{"formula": "CaCu2Al2 intermetallic", "sg": "I4/mmm", "xc": "r2SCAN", "electrical resistivity of a square nanowire 8 nm wide at 300 K (r2SCAN) [μΩ-cm]": 17.1}
{"formula": "barium lanthanum platinum antimonide BaLaPt2Sb2", "sg": "P-3m1", "xc": "r2SCAN", "electrical resistivity of a square nanowire 8 nm wide at 300 K (r2SCAN) [μΩ-cm]": 36.4}